Simulation summary

ZnMg2O3 (Cc, monoclinic); r²SCAN; Pugh's ductility index (B/G): 2.82; speed of longitudinal sound waves: 7.18 km s⁻¹; shear-wave speed c_s: 3.53 km s⁻¹; Debye-averaged speed of sound: 3.96 km s⁻¹; θ_D: 517 K; minimum phonon thermal conductivity: 1.5 W/(m K)
AuYBa (P4/nmm, tetragonal); r²SCAN (remark: metallic, and in good metals electrons carry most of the heat); Pugh's ductility index (B/G): 3.76; speed of longitudinal sound waves: 2.63 km s⁻¹; shear-wave speed c_s: 1.16 km s⁻¹; Debye-averaged speed of sound: 1.31 km s⁻¹; θ_D: 121 K; minimum phonon thermal conductivity: 0.26 W/(m K)
NiCo5 (P-62m, hexagonal); r²SCAN; imaginary part of the dielectric constant due to interband transitions at 3 eV: 14; imaginary part of the dielectric constant due to interband transitions at 5 eV: 4.2
Ca2YInO (P4/mmm); r²SCAN (remark: metallic, and in good metals electrons carry most of the heat); Pugh's ductility index (B/G): 1.24; speed of longitudinal sound waves: 5.57 km s⁻¹; shear-wave speed c_s: 3.47 km s⁻¹; Debye-averaged speed of sound: 3.82 km s⁻¹; θ_D: 405 K; minimum phonon thermal conductivity: 0.88 W/(m K)
Cu4EuAs2 (R-3m, rhombohedral); r²SCAN; V_zz at the Eu nucleus: -2.98 ×10²¹ V/m²; η_Q(Eu): 0.00; abs(C_Q) for Eu: 65.1 MHz; highest Eu NQR frequency: 19.5 MHz; V_zz at the As nucleus: 1.43 ×10²¹ V/m²; η_Q(As): 0.00
Zr6RhGa (R-3); r²SCAN; ρλ figure of merit along the worst transport axis: 14.9 ×10⁻¹⁶ Ω m²
Na6RbSbO6 (R-3m, rhombohedral); r2SCAN shifted to the HSE06 gap; photon energy at which the direct absorption coefficient reaches 1 μm⁻¹: 4.05 eV; calculated onset–gap separation (E_onset − E_gap): 0.56 eV; photon energy at which the direct absorption coefficient reaches 10 μm⁻¹: 4.63 eV; α_dir(589 nm): 0.00 per μm; ideal solar conversion efficiency of a 0.5 micron thick PV cell without phonon-assisted absorption: 0.0 %
C5H7BrO2 (P212121, orthorhombic); r2SCAN+rVV10; nearest-neighbour C–H distance: 1.09 Å; nearest-neighbour C–O distance: 1.21 Å; nearest-neighbour C–Br distance: 1.95 Å
VCo4Ge2 (R-3m); r²SCAN; ρλ figure of merit along the worst transport axis: 29.4 ×10⁻¹⁶ Ω m²
IrBaGe2 (Cmcm, orthorhombic); r²SCAN; nearest-neighbour Ir–Ge distance: 2.55 Å; nearest-neighbour Ba–Ge distance: 3.33 Å
inverse perovskite AlSc3C; r²SCAN; colour parameter L*: 74; a* value: -1; CIELAB yellow-blue coordinate b*: -13; metric chroma C*_ab: 13
antimony selenide (Sb2Se3) (Fdd2, orthorhombic); r2SCAN+rVV10; hole effective mass along b: 0.059 m_e; m*_h,a: 0.58 m_e; hole effective mass along the c axis: 0.67 m_e